When CuInSn in P2/m (lattice fixed to that of AgInSn) is calculated with HSE06 hybrid DFT, the N(E) within ~0.2 eV of EF is 0.386 states/eV per atom. When CdHg5Te6 in P3m1 (+0.8% axial strain in the [0001] direction) is calculated with Stillinger-Weber (force field), the average volume per atom is 33.9 Å³/atom. We ran r2SCAN+SOC on Sc2Ru3Al in Cmmm and found that its computed band gap Eg is 0.00 eV. We ran optB88-vdW on AlGeP in R3m (remark: doubtful: it includes the strain energy of another functional's geometry) and found that its ΔEf is -0.43 eV per atom. We ran PET-OMat-S (machine-learned potential) on ordered W0.4Mo0.6 in R-3m and found that its ΔEf is -0.01 eV per atom. We ran r2SCAN meta-GGA on AlB4Sb5 in R3m and found that its lowest zone-centre optic mode frequency (negative when imaginary) is 48.42 cm^-1. When Sc3Ru2Cu in Cmmm is calculated with r2SCAN meta-GGA, the crystallographic density Dx is 6.737 g/cm^3, the mean distance to the closest neighbouring atom is 2.747 Å, the lattice constant a is 4.523 Å, the b is 13.44 Å, the c is 3.248 Å and the avg. NN distance at the Cu site (8 neighbors) is 2.802 Å. When CH4 in I-43m (at 2 GPa) is calculated with PET-OMat-S+D3(BJ) (machine-learned potential), the lowest zone-centre optic mode frequency (negative when imaginary) is 234.3 cm^-1.